Calculated properties

Within r2SCAN meta-GGA, a (0 0 1) slab of La2GaN3 (space group C2/c) (thickness t = 5.9 Å) is found to have a calculated band gap of 1.74 eV.

Rb4PtP2 (space group C2/m) was studied in mTASK, where its calculated band gap equals 0.00 eV.

FePdSb4 (space group P21/c) was studied in r2SCAN meta-GGA, where its calculated band gap equals 0.00 eV.

A (10-10) slab of BaPdAg2 (space group R-3m) (thickness t = 8.0 Å) was studied in HSE06 hybrid DFT, where its calculated band gap equals 0.00 eV.

Within evGW@r2SCAN, CaScInO4 (space group Cmc21) is found to have a calculated band gap of 5.77 eV.

A (1 1 1) slab of Cs2TaI6 (space group Fm-3m) (thickness t = 19.7 Å) was studied in r2SCAN meta-GGA, where its calculated band gap equals 0.00 eV.

Within DFT-LDA, the (001) surface of Ca4IrPt (space group C2/c) (7.8 Å film) is found to have a calculated band gap of 0.00 eV.

HfZr2N3 (space group P21/m) was studied in DFT (PBEsol), where its calculated band gap equals 0.00 eV.

ordered CaMg5Al0.5InGa0.5 (space group C2) was studied in r2SCAN meta-GGA, where its calculated band gap equals 0.00 eV.

A (11-20) slab of Ag3Cu2Al3 (space group R3m) (thickness t = 7.1 Å) was studied in HSE12s, where its calculated band gap equals 0.00 eV.

Within v2-sregTM, a (1 1 0) slab of K2RuBr6 (space group C2/m) (thickness t = 11.7 Å) is found to have a calculated band gap of 0.20 eV.

A (010) film of BiSb3Te6 (about 8 Å thick (on the ordered crystal's own axes), with Se for the outermost Te) was studied in HISS, where its calculated band gap equals 1.12 eV.

K2AgSb (space group Cmcm) was studied in DD-RSH-CAM, where its calculated band gap equals 1.91 eV.

A (1 1 0) slab of K2PdF4 (space group C2/m) (thickness t = 10.0 Å) was studied in DFT (PBEsol), where its calculated band gap equals 2.00 eV.

Within HSE06 hybrid DFT, the (11-20) surface of CaScSe2 (space group R-3m) (5.9 Å film) is found to have a calculated band gap of 0.00 eV.

Within HSE06 hybrid DFT, Hf2In5 (space group P4/mbm) is found to have a calculated band gap of 0.00 eV.